Task: estimate the DFT-r2SCAN result for Ca<sub>3</sub>Mg<sub>2</sub>Al<sub>7</sub> (R-3m).
Answer: λ<sub>dip</sub> (reflectance) 660 nm and reflectivity at the dip 62 %

Q: What does DFT-r2SCAN give for Pr<sub>5</sub>B<sub>2</sub>C<sub>5</sub> (P4/ncc)?
A: The volume-normalised absorption cross-section of a small spherical particle in water over 400–700 nm is 14 μm²/μm³ and the volume-normalised absorption cross-section of a small spherical particle in water over 700–1350 nm is 8.3 μm²/μm³.

Q: What does DFT-r2SCAN give for BaMg<sub>2</sub>PtGe (I4mm)?
A: The Ge 4p PDOS per atom integrated over occupied states is 4.1 and the occupied Ge 4p band center relative to the Fermi level is -1.89 eV.

Task: estimate the DFT-HSE06 result for Cs<sub>3</sub>Ca<sub>2</sub>PaTe<sub>6</sub> (C2/m).
Answer: calculated bandgap 2.4 eV

Q: What does DFT-r2SCAN give for Hf6Ir7Al16 (Fm-3m)?
A: The Ir–Al nearest-neighbor distance is 2.50 angstrom and the Hf–Al nearest-neighbor distance is 2.83 angstrom.

Q: What does DFT-r2SCAN give for Mn<sub>2</sub>Ni<sub>9</sub>As (P4/mmm)?
A: The As 4p PDOS per atom integrated over occupied states is 3.8 and the occupied As 4p band center relative to the Fermi level is -5.66 eV.

Q: What does r²SCAN shifted to the HSE06 gap give for Al<sub>2</sub>Ge<sub>2</sub>O<sub>7</sub> (C2/c)?
A: The photon energy hν at the 1 per micron onset of direct absorption is 5.84 eV, the calculated E<sub>onset</sub> − E<sub>g</sub> is 0.22 eV, the photon energy hν at the 10 per micron onset of direct absorption is 6.88 eV, the linear absorption coefficient (direct transitions, 589 nm) is 0.00 per μm and the photovoltaic efficiency limit of a 0.5 μm film from direct optical transitions is 0.0 %.

Task: estimate the DFT-r2SCAN result for Ti<sub>4</sub>MnCo (P4/mmm).
Answer: magnitude of the Co quadrupole coupling constant 10.3 MHz and highest NQR transition frequency for Co 2.21 MHz

Task: estimate the DFT-r2SCAN result for Co2Pd (I4/mmm).
Answer: mean Bader atomic volume of cobalt 10.9 Å^3 and mean Bader atomic volume of palladium 15.9 Å^3

Q: What does r²SCAN+rVV10 give for SrZnBr4 (I41/a)?
A: The E<sub>form</sub> is -1.7 eV/atom.

Q: What does DFT-HSE06 give for S (C2)?
A: The calculated minimum direct band gap is 3.27 eV and the calculated E<sub>g</sub>^SOC is 3.08 eV.
In the lab, S (Fddd) shows a band gap of 2.6 eV (300 K).

Task: estimate the r²SCAN shifted to the HSE06 gap result for CsKSb<sub>2</sub>O<sub>4</sub> (C2).
Answer: refractive index n (λ → ∞) 1.85, high-frequency relative permittivity 3.43, refractive index at 589 nm 1.91, Δn(λ → ∞) 0.145, birefringence Δn at 589 nm 0.162 and reciprocal dispersive power 20

Task: estimate the r²SCAN+rVV10 result for BaSr2MgO (P4/mmm).
Answer: Sr–O nearest-neighbor distance 2.59 angstrom, Ba–O nearest-neighbor distance 2.89 angstrom and Ba–Mg nearest-neighbor distance 3.67 angstrom

Task: estimate the r²SCAN+rVV10 result for Rb<sub>2</sub>SrMgBr<sub>6</sub> (P2<sub>1</sub>/c).
Answer: electron DOS effective mass 0.33 m_e, effective density of states at the conduction band edge at 300 K 4.8e+18 per cm³, energy distance from the lowest conduction band to the next 0.63 eV, hole effective mass m<sub>p</sub>* 6.4 m_e, hole DOS effective mass 10 m_e and effective density of states at the valence band edge at 300 K 8e+20 per cm³

Q: What does r²SCAN+rVV10 give for Sr<sub>3</sub>Bi<sub>4</sub> (Cmcm)?
A: The plasma energy is 1.53 eV, the v<sub>F</sub>,rms is 3.45 ×10⁵ m/s, the interconnect figure of merit ρλ is 77.9 ×10⁻¹⁶ Ω m², the minimum plasma energy ħω_p is 1.15 eV, the maximum Drude plasma frequency is 1.71 eV and the ρ<sub>0λ</sub> along the best axis is 65.1 ×10⁻¹⁶ Ω m².

Task: estimate the DFT-r2SCAN result for Ba6AuIn2N (P21/c).
Answer: N(E<sub>F</sub>) 0.42 per eV per atom

Task: estimate the DFT-r2SCAN result for Ru<sub>2</sub>ZrGa (P4/mmm).
Answer: mean Bader charge on ruthenium atoms -0.97 e, mean Bader charge on zirconium atoms 1.58 e and mean Bader charge on gallium atoms 0.36 e

Task: estimate the r²SCAN+rVV10 result for magnesium telluride (MgTe) (P4<sub>2</sub>/mnm).
Answer: effective mass of electrons 0.21 m_e

Q: What does r²SCAN+rVV10 give for La<sub>4</sub>CoBiSb (Cmcm)?
A: The La–Co nearest-neighbor distance is 2.48 angstrom, the La–Sb nearest-neighbor distance is 3.31 angstrom and the La–Bi nearest-neighbor distance is 3.33 angstrom.

Task: estimate the r²SCAN+rVV10 result for Ba<sub>2</sub>NpSnS<sub>6</sub> (P2<sub>1</sub>/c).
Answer: electron DOS effective mass 2.6 m_e, effective density of states at the conduction band edge at 300 K 1e+20 per cm³, energy separation to the next conduction band of the same spin 0.00 eV, absolute energy difference between the majority- and minority-spin conduction band edges 0.27 eV, hole effective mass m<sub>p</sub>* 2.9 m_e and hole DOS effective mass 2.5 m_e

Q: What does r²SCAN+rVV10 give for C<sub>18</sub>H<sub>32</sub>N<sub>8</sub>O<sub>2</sub> (P-1)?
A: The stiffness matrix element C<sub>24</sub> is -2.0 GPa, the stiffness matrix element C<sub>25</sub> is -2.4 GPa, the stiffness matrix element C<sub>26</sub> is -2.5 GPa, the stiffness matrix element C<sub>34</sub> is 3.3 GPa, the stiffness matrix element C<sub>35</sub> is 9.5 GPa and the stiffness matrix element C<sub>36</sub> is -0.2 GPa.

Task: estimate the DFT-r2SCAN result for Mg4PdIn3 (P4/mmm).
Answer: product of resistivity and electron mean free path along the least favourable axis 13.4 ×10⁻¹⁶ Ω m²

Q: What does DFT-r2SCAN give for La<sub>5</sub>RuPb<sub>3</sub> (P6<sub>3</sub>/mcm)?
A: The plasma energy is 1.68 eV, the v<sub>F</sub>,rms is 1.99 ×10⁵ m/s, the interconnect figure of merit ρλ is 39.7 ×10⁻¹⁶ Ω m², the minimum plasma energy ħω_p is 1.28 eV, the maximum Drude plasma frequency is 2.29 eV and the ρ<sub>0λ</sub> along the best axis is 22.2 ×10⁻¹⁶ Ω m².

Q: What does DFT-r2SCAN give for Pb2OsO5(OH) (Cm)?
A: The mean Bader atomic volume of lead is 21.2 Å^3, the mean Bader atomic volume of osmium is 9.8 Å^3, the mean Bader atomic volume of oxygen is 13.9 Å^3 and the mean Bader atomic volume of hydrogen is 2.0 Å^3.

Q: What does DFT-r2SCAN give for ZrAg<sub>3</sub> (Pmmn)?
A: The imaginary part of the interband dielectric function at 0.5 eV is 48, the imaginary part of the interband dielectric function at 0.75 eV is 37, the imaginary part of the interband dielectric function at 1 eV is 31, the imaginary part of the interband dielectric function at 1.25 eV is 21, the imaginary part of the interband dielectric function at 1.5 eV is 22 and the imaginary part of the interband dielectric function at 2 eV is 19.

Task: estimate the r²SCAN+U result for Ce<sub>3</sub>AmV<sub>4</sub>O<sub>16</sub> (P-4m2).
Answer: net magnetic moment μ 0.4 Bohr magnetons per atom

Task: estimate the DFT-r2SCAN result for SrLa<sub>2</sub>YRu (P4/mmm).
Answer: Ru 4d PDOS per atom integrated over occupied states 7.5 and occupied Ru 4d band center relative to the Fermi level -2.30 eV

Q: What does DFT-r2SCAN give for ScPd<sub>6</sub>Pt (P4/mmm)?
A: The λ<sub>dip</sub> (reflectance) is 600 nm and the reflectivity at the dip is 55 %.

Task: estimate the DFT-r2SCAN result for PbZnTi<sub>2</sub>O<sub>6</sub> (C2/c).
Answer: calculated bandgap 3.0 eV

Q: What does DFT-r2SCAN give for Sr<sub>2</sub>PdAg<sub>3</sub> (Pmm2)?
A: The product of resistivity and electron mean free path along the least favourable axis is 27.2 ×10⁻¹⁶ Ω m².

Task: estimate the DFT-HSE06 result for RaTeO<sub>3</sub> (P2<sub>1</sub>/m).
Answer: calculated bandgap 4.1 eV

Q: What does DFT-r2SCAN give for Zr<sub>2</sub>TaZn (Pmmm)?
A: The Zr–Zn nearest-neighbor distance is 2.93 angstrom and the Zr–Ta nearest-neighbor distance is 2.98 angstrom.